Within SevenNet-0 (machine-learned potential), orthorhombic Ge4SSe3 (Pmmm) is found to have a cell volume per atom of 22.5 Å3/atom.